First-principles data

Co2Sb2ScTa (R3m)
functional: GGA-PBE
ρ_calc: 8.98 g/cm^3
E_hull (compound itself excluded from the hull): -118 meV per atom
crystal binding energy relative to isolated atoms: 5.20 eV per atom

orthorhombic Pd2Sn
functional: r²SCAN
ρ_calc: 10.91 g/cm^3
E_hull (compound itself excluded from the hull): -12 meV per atom
crystal binding energy relative to isolated atoms: 4.35 eV per atom
density of states at the Fermi level: 0.36 per eV per atom
expt.: density = 11.08 g/cm³ (paolovite, calculated from cell, X-ray)

TaTc (Pm-3m)
functional: r²SCAN
ρ_calc: 14.52 g/cm^3
E_hull (compound itself excluded from the hull): -181 meV per atom
crystal binding energy relative to isolated atoms: 7.69 eV per atom
density of states at the Fermi level: 0.21 per eV per atom

Cl6MgRbV (P312)
functional: r2SCAN+U
ρ_calc: 2.39 g/cm^3
E_hull (compound itself excluded from the hull): 8 meV per atom

Cl6Ni2Pt (P-3m1)
functional: r²SCAN
ρ_calc: 4.45 g/cm^3
crystal binding energy relative to isolated atoms: 3.31 eV per atom

ZnAl3ZrN5 (P3m1)
functional: r²SCAN
ρ_calc: 4.48 g/cm^3
E_hull (compound itself excluded from the hull): 162 meV per atom
crystal binding energy relative to isolated atoms: 5.45 eV per atom

BaMgF4 (barium magnesium fluoride) (Cmc21)
functional: r²SCAN
ρ_calc: 4.54 g/cm^3
E_hull (compound itself excluded from the hull): 4 meV per atom
crystal binding energy relative to isolated atoms: 5.23 eV per atom
expt.: density = 4.5 g/cm³

C2ClSc3 (P-3m1)
functional: r²SCAN
ρ_calc: 3.58 g/cm^3
crystal binding energy relative to isolated atoms: 5.97 eV per atom

Ba3Cd4Mg2Zn6 (I4/mmm)
functional: r²SCAN
ρ_calc: 5.69 g/cm^3
E_hull (compound itself excluded from the hull): 63 meV per atom
crystal binding energy relative to isolated atoms: 1.72 eV per atom
density of states at the Fermi level: 0.70 per eV per atom

PaRu2OsB (P4/mmm)
functional: r²SCAN
ρ_calc: 14.36 g/cm^3
E_hull (compound itself excluded from the hull): -2 meV per atom
crystal binding energy relative to isolated atoms: 7.22 eV per atom
density of states at the Fermi level: 0.30 per eV per atom

Lu2Tl (P63/mmc)
functional: r²SCAN
ρ_calc: 11.81 g/cm^3
E_hull (compound itself excluded from the hull): 34 meV per atom
crystal binding energy relative to isolated atoms: 3.87 eV per atom
density of states at the Fermi level: 0.84 per eV per atom

Cs2S2Te (Cmc21)
functional: GGA-PBE
ρ_calc: 3.96 g/cm^3
E_hull (compound itself excluded from the hull): -12 meV per atom
crystal binding energy relative to isolated atoms: 2.84 eV per atom

Ac8Co7O24Te (R-3)
functional: r2SCAN+U
ρ_calc: 8.96 g/cm^3
E_hull (compound itself excluded from the hull): -21 meV per atom
density of states at the Fermi level: 0.09 per eV per atom

P3TlZn4 (P4/mmm)
functional: r²SCAN
ρ_calc: 5.83 g/cm^3
E_hull (compound itself excluded from the hull): 61 meV per atom
crystal binding energy relative to isolated atoms: 2.45 eV per atom

GdPdAl2 (Cmcm)
functional: r²SCAN
ρ_calc: 6.86 g/cm^3
E_hull (compound itself excluded from the hull): 3 meV per atom
crystal binding energy relative to isolated atoms: 4.62 eV per atom
density of states at the Fermi level: 0.37 per eV per atom

CaNi(SeO3)2 (P21/c)
functional: r2SCAN+U
ρ_calc: 4.65 g/cm^3